Calculated properties

HSE06 predicts that the (1 1 0) surface of MgCo5Ga4 [P4/mmm] (film 8.1 angstroms in thickness) has a density of states within about 0.2 eV of the Fermi energy of 0.154 states/eV per atom, a spin polarization P close to the Fermi level of 27.31 % and a highest spin magnetic moment among all atomic sites of 1.778 μB.

v2-sregTM gives a (110) film of CrRuIrGa (about 10 Å thick) (remark: not the ground state) a density of states within about 0.2 eV of the Fermi energy of 0.551 states/eV per atom, a spin polarization P close to the Fermi level of 21.89 % and a highest spin magnetic moment among all atomic sites of 2.372 μB.

r2SCAN predicts that the (11-20) surface of V4N2PAs [P-6m2] (7.5 Å film) has a density of states within about 0.2 eV of the Fermi energy of 0.648 states/eV per atom.

PBEsol predicts that the (1 1 0) surface of La2ZnIn [P4/mmm] (film 8.0 angstroms in thickness) has a density of states within about 0.2 eV of the Fermi energy of 1.006 states/eV per atom.

PBEsol gives the (0 0 1) surface of Nb2Al3 [C2/m] (film 14.3 angstroms in thickness) a density of states within about 0.2 eV of the Fermi energy of 0.758 states/eV per atom.

LDA predicts that the (11-20) surface of NiCuSb2 [P-3m1] (14.2 Å film) has a density of states within about 0.2 eV of the Fermi energy of 0.438 states/eV per atom.

HISS gives the (100) surface of Ta8V [I4/mmm] (9.7 Å film) a density of states within about 0.2 eV of the Fermi energy of 0.674 states/eV per atom.

rev-vdW-DF2 gives a 2D sheet of NbW2S3Te3 [Cm] (2-layer) a density of states within about 0.2 eV of the Fermi energy of 0.422 states/eV per atom.

MS-PBEl gives Au3GeSb [P-1] a density of states within about 0.2 eV of the Fermi energy of 0.335 states/eV per atom.

r2SCAN gives Ta2W4Mo [Cm] a density of states within about 0.2 eV of the Fermi energy of 0.373 states/eV per atom.

PBEsol gives the (11-20) surface of TiAlN2 [R-3m] (film 4.3 angstroms in thickness) a density of states within about 0.2 eV of the Fermi energy of 0.610 states/eV per atom.

EV93 predicts that the (11-20) surface of Ta2WN3 [P-6m2] (film 8.7 angstroms in thickness) has a density of states within about 0.2 eV of the Fermi energy of 0.384 states/eV per atom.